Calculated properties

Formula & Space group & System & Method & DOS within ~0.2 eV of EF [states/eV per atom] \\
\hline
Sr2GaSbP & P21/m & - & LDA & 0.404 \\
indium telluride In3Te2 & - & film, in (11-20) orientation,, film thickness ~9 Å & LDA & 0.384 \\
ordered Zr2Ge0.5Si0.5 (101) & P4/mcc, tetragonal & 8.3 Å slab & HSE06 & 0.497 \\
Hf3Nb2C3N2 & I4/mmm & (001) surface, 11.3 Å film & LDA & 0.340 \\
AuAsTe (010) & P-1, triclinic & 10.7 Å slab & rev-vdW-DF2 & 0.328 \\
HfAu5Zn4 intermetallic & P4/mmm, tetragonal & - & r2SCAN & 0.366 \\
V2CAs2 & R-3m, rhombohedral & - & mBEEF & 0.647 \\
scandium indium nitride Sc2InN & Cmcm, orthorhombic & (001) facet, 11.2 Å slab & AM05 & 0.599 \\